Simulation summary

crystal, case, method, remark, result
"Hf0.5Zr0.5O2 (monoclinic, P21/c)", "coherent with the (011) plane of the polar phase at +2% biaxial strain, in its own most stable orientation, one SQS supercell (Hf16Zr16O64)", LDA, not checked against measurements, "average low-frequency dielectric constant at constant strain 20.3; static permittivity normal to the film (at fixed strain, with its long axis at about 45° to the film's normal, its twofold axis in the film's plane and the normal within its obtuse angle) 21.6; mean optical dielectric constant 5.38; smallest principal component of the clamped static dielectric tensor 18.2; intermediate principal static dielectric constant at constant strain 20.7; largest principal static dielectric constant at fixed strain 22.0"
β-Si3N4 (0001) facet functionalized with NH2 at 6.0/nm² and NH at 6.0/nm², "C atom (in CH2O; bonded to 2 H and O, and to N of the surface) of reacted HCHO (turned into CH4NO (with NH2 from the slab, on Si)), coverage = 0.67/nm2", HSE06 ΔSCF on r2SCAN+rVV10 geometries, not checked against measurements; other products may be lower, C 1s core-level shift (CLS) referenced to C coordinated by 2 H and O in gas-phase HCHO -3.23 eV
"Al(N(CH3)2)2Br → Al(N(CH3)2)Br + N(CH3)2 (all species adsorbed, Al3Ti(110), Al termination)", -, RPBE//rev-vdW-DF2, -, "barrier height from the adsorbed reactant to the transition state 0.83 eV; apparent activation barrier, referenced to the gas-phase reactant -0.48 eV"
gas-phase dissociative electron attachment e⁻ + Zr(NMe2)2(OH) → Zr(NMe2)2 + OH⁻, -, B2GP-PLYP-D3(BJ)//ωB97X-D3(BJ), not checked against measurements; a ground state's spin is unsure, thermochemical threshold at 0 K 3.94 eV